compound	symmetry	theory	ΔE_f [eV/atom]
Co4Pt5Cd	P4/mmm	DFT (PBEsol)	-0.1